Computed values

1. tetragonal Si5C (space group I-4m2, no. 119), biaxial ε∥ = +1.5%, (001) plane: WC average DOS within approximately ±0.2 eV of the Fermi level 0.046 states/eV per atom
2. Mo3Ir (space group Pm-3n), at 2.5 GPa: WC average DOS within approximately ±0.2 eV of the Fermi level 1.118 states/eV per atom